DFT results

Calculations on the etch step (*O)SiF3 + HCl(g) → *OH + SiClF3(g) (HCl breaking the last Si-O back bond; once the site has reacted with 2 HF) on α-cristobalite SiO2(101) with 4.9 NH2 per nm² (1.63 nm² cell) with transition-state theory on RPBE//r²SCAN+rVV10 (remark: r2SCAN+rVV10 missed its lab check on barriers; a higher saddle may lie on the way; a proton is already shared or passed in the adsorbed state; the surface is metastable, as it has a lower form) yield a log10(k/s⁻¹) for barrier crossing from the adsorbed state at 25 °C of -17.6, a log10(k/s⁻¹) for barrier crossing from the adsorbed state at 250 °C of -4.5 and a log10(k/s⁻¹) for barrier crossing from the adsorbed state at 600 °C of 2.5.
With transition-state theory on r²SCAN+rVV10, we obtain for the reaction N-H* + LaCp3 → N-La(C5H5)2* + CpH (first ligand exchange) on β-Si3N4(0001) with NH2 at 6.0 × 10¹⁴ cm⁻² and NH at 6.0 × 10¹⁴ cm⁻² (simulation cell of area 1.50 nm²) (remark: this method missed its lab check on barriers; the products lie above the transition state) a log10(k/s⁻¹) from the adsorbed state at 100 °C of -5.8, a log10(k/s⁻¹) from the adsorbed state at 200 °C of -1.7, a log10(k/s⁻¹) from the adsorbed state at 300 °C of 1.0 and a log10(k/s⁻¹) from the adsorbed state at 400 °C of 2.9.
With transition-state theory on HSE06-D3(BJ)//r²SCAN+rVV10, we obtain for the reaction NH* → N* + H* (decomposition of an adsorbed fragment; the group's H moves to a surface Ge atom that is bonded to its site) bridging neighbouring atoms of two dimers in one row (Ge and Ge) on otherwise adsorbate-free Ge(001)-(2×1) (surface supercell of 2.56 nm²) (remark: r2SCAN+rVV10 missed its lab check on barriers; the surface rearranged as it relaxed) a log10(k/s⁻¹) at 300 °C of -8.5, a log10(k/s⁻¹) at 400 °C of -5.3 and a log10(k/s⁻¹) at 500 °C of -2.9.
With transition-state theory on r²SCAN+rVV10, we obtain for the reaction SnH4(g) → SnH3* + H* (dissociative adsorption) at neighbouring atoms of two dimers in one row (bare Ge and bare Ge) on bare silicon (001) wafer surface, 2×1 reconstructed (surface supercell of 2.36 nm²) (remark: this method missed its lab check on barriers; a barrierless path may exist; a state with two lone dangling bonds may have a lower, spin-polarized form) a log10(k/s⁻¹) from the adsorbed state at 1000 °C of 10.6.
With transition-state theory on r²SCAN+rVV10, we obtain for the reaction Cl* + H* → HCl(g) (recombinative desorption) at two bonded surface atoms (Ga-Cl and As-H) on otherwise bare GaAs(110) (surface supercell of 1.35 nm²) (remark: this method missed its lab check on barriers) a log10(k/s⁻¹) at 400 °C of 3.4, a log10(k/s⁻¹) at 550 °C of 5.2 and a log10(k/s⁻¹) at 700 °C of 6.4.
With transition-state theory on HSE06-D3(BJ)//r²SCAN+rVV10 with a ωB97M-V cluster correction, we obtain for the etch step (*Si)2(*SiH)Si(NH2) + HCl(g) → (*Si)2SiCl(NH2) + *SiH2 (HCl breaking the Si-Si dimer bond) on Si(100)-(2×1), with one NH2 and one H on each dimer, and every NH2 on the same side of the row (1.18 nm² cell) (remark: r2SCAN+rVV10 missed its lab check on barriers; a higher saddle may lie on the way; a proton is already shared or passed in the adsorbed state) a log10(k/s⁻¹) for barrier crossing from the adsorbed state at 25 °C of -11.8, a log10(k/s⁻¹) for barrier crossing from the adsorbed state at 250 °C of -0.9 and a log10(k/s⁻¹) for barrier crossing from the adsorbed state at 600 °C of 5.0.
Calculations on the reaction O-H* + O-Ta(NtBu)(NEt2)2* → (O)2Ta(NtBu)(NEt2)* + HNEt2 (later ligand exchange; following O-H* + Ta(NtBu)(NEt2)3 → O-Ta(NtBu)(NEt2)2* + HNEt2; the grafted Ta is bonded to two O and one OH of the surface) on hydroxylated m-HfO2(001) with 7.6 bridging OH per nm² (simulation cell of area 1.06 nm²) with transition-state theory on r²SCAN+rVV10 (remark: this method missed its lab check on barriers; the products lie above the transition state) yield a log10 of the barrier-crossing rate constant (k in s⁻¹) at 100 °C of -1.7, a log10 of the barrier-crossing rate constant (k in s⁻¹) at 200 °C of 1.4, a log10 of the barrier-crossing rate constant (k in s⁻¹) at 300 °C of 3.4 and a log10 of the barrier-crossing rate constant (k in s⁻¹) at 400 °C of 4.8.
Calculations on the reaction Ni(CO)4 → Ni(CO)3* + CO (neutral ligand's displacement) on hydroxylated α-Al2O3(0001), with 15.3 bridging OH per nm² (1.37 nm² cell) with transition-state theory on rev-vdW-DF2//r²SCAN+rVV10 (remark: not checked against measurements) yield a log10(k/s⁻¹) from the adsorbed state at 300 °C of 5.2 and a log10(k/s⁻¹) from the adsorbed state at 400 °C of 6.6.